Calculated properties

Pm-3m HoHg(100) on P4/nmm ZrSiSe(001) by r²SCAN+rVV10 => work of interfacial separation 2.35 J m⁻², closest atomic contact across the interface 2.84 Å, work function difference (HoHg minus ZrSiSe) -1.48 eV
RhBi–Si (110) interface by r2SCAN => interfacial energy γ -1.04 J m⁻²
orthorhombic Rh2O3 (100)/rosiaite-type PbSb2O6 (10-12) by r²SCAN+rVV10 with HSE06 band edges => hole barrier from Rh2O3 into PbSb2O6 0.87 eV, electron barrier from PbSb2O6 into Rh2O3 0.22 eV
BiGa/amorphous ZrO2 interface by r2SCAN (remark: a learned potential made the glass) => separated-electrode WF 4.108 eV, work of separation with slabs frozen at the interface geometry 0.617 J m⁻²
Sn on AlSb(001) by r²SCAN with HSE06 band edges (remark: this method failed a lab check: a barrier's change between two contacts on one III–V crystal; this method failed a lab check: a barrier's change between two nitrides or other such compounds on Si or Ge) => φ_Bn 0.26 eV, φ_Bp 1.31 eV
VB2 on AlAs(001) by r2SCAN => interfacial energy γ 2.02 J m⁻²
ZrSi/amorphous ZrO2 interface by r2SCAN (remark: a learned potential made the glass) => separated-electrode WF 3.456 eV, work of separation with slabs frozen at the interface geometry 2.576 J m⁻²
zircon-type GdVO4 (110)/α-CdP2 (010) interface by r²SCAN+rVV10 => work of interfacial separation 0.48 J m⁻², closest atomic contact across the interface 2.14 Å, interfacial dipole shift 0.52 eV
Fm-3m RbH(110) on P4/nmm LiOH(001) by r²SCAN+rVV10 with HSE06 band edges => hole barrier from RbH into LiOH 2.55 eV, electron barrier from LiOH into RbH 0.26 eV
Cd on InAlAs2(110) by r²SCAN with HSE06 band edges (remark: this method failed a lab check: a barrier's change between two contacts on one III–V crystal; this method failed a lab check: a barrier's change between two nitrides or other such compounds on Si or Ge) => φ_Bn 0.74 eV, φ_Bp 0.62 eV
orthorhombic SiS2 (010)/stannite Cu2CdGeTe4 (001) by r²SCAN+rVV10 with HSE06 band edges => hole barrier from SiS2 into Cu2CdGeTe4 -2.50 eV, electron barrier from Cu2CdGeTe4 into SiS2 0.85 eV
cubic NiMnSb (111) contact on hexagonal WS2 (0001) by r²SCAN+rVV10 with HSE06 band edges (remark: this method failed a lab check: a barrier's change between two metals on one substrate) => φ_Bn 0.53 eV, φ_Bp 0.97 eV
P42/mnm MgF2(100) on Fm-3m ZrO2(111) by r²SCAN+rVV10 => work of interfacial separation 1.26 J m⁻², closest atomic contact across the interface 1.99 Å, interfacial dipole shift 0.30 eV
amorphous Sc0.9Al0.1O1.5/4H-SiC by r²SCAN with hybrid band edges (remark: a learned potential made the glass; this method failed a lab check: barrier for electrons) => ΔE_c (Sc0.9Al0.1O1.5 minus 4H-SiC) 0.551 eV
a-SiO2/mostly crystalline HfO2 interface with a 75/25 Nd/Sm mixed-oxide layer by r2SCAN (remark: a learned potential made the glass) => ΔV_th -0.480 V, additional thickness 2.746 Å, per-cation energy referenced to the corresponding crystalline oxide -0.356 eV
cubic TiRu (110)/antiperovskite K3OI (110) interface by r²SCAN+rVV10 => closest atomic contact across the interface 3.22 Å, interfacial dipole shift 3.09 eV
cubic LaMg2 (111)/A15 Nb3Au (111) interface by r²SCAN+rVV10 => work of interfacial separation 2.71 J m⁻², closest atomic contact across the interface 2.88 Å, work function difference (LaMg2 minus Nb3Au) -0.85 eV
orthorhombic Bi2S3 (100)/tetragonal HgCdTe2 (100) [zincblende (110)] interface by r²SCAN+rVV10 => work of interfacial separation 0.23 J m⁻², closest atomic contact across the interface 2.69 Å, interfacial dipole shift -0.04 eV
I-42d CdSnP2(100) on I-42d MgSiAs2(001) by HSE06 (remark: not checked against measurements) => hole barrier from CdSnP2 into MgSiAs2 -0.04 eV, electron barrier from MgSiAs2 into CdSnP2 -0.59 eV
Ni(111) on Ta3N5(110) (pseudobrookite structure) by r²SCAN+rVV10 => equilibrium interfacial distance d_0 1.34 Å
Al0.0625Ga0.9375As/In0.25Ga0.75P on GaAs(001) by HSE06 + spin-orbit coupling => electron barrier from Al0.0625Ga0.9375As into In0.25Ga0.75P 0.207 eV, hole barrier from Al0.0625Ga0.9375As into In0.25Ga0.75P 0.338 eV, calculated band gap E_g of Al0.0625Ga0.9375As 1.373 eV, calculated band gap E_g of In0.25Ga0.75P 1.919 eV
spinel Mg2GeO4 (110)/cubic NaCl (100) by r²SCAN+rVV10 with HSE06 band edges => hole barrier from Mg2GeO4 into NaCl 0.23 eV, electron barrier from NaCl into Mg2GeO4 -1.20 eV
monoclinic HfO2 (111)/orthorhombic YCuS2 (100) interface by r²SCAN+rVV10 => work of interfacial separation 1.05 J m⁻², closest atomic contact across the interface 2.25 Å, interfacial dipole shift -0.70 eV
SrTiO3/Sr0.5Pb0.5TiO3 interface, strained to SrTiO3 (001) by a dielectric-dependent hybrid + spin-orbit coupling => hole barrier from SrTiO3 into Sr0.5Pb0.5TiO3 -0.843 eV, calculated band gap E_g of SrTiO3 3.447 eV, calculated band gap E_g of Sr0.5Pb0.5TiO3 2.535 eV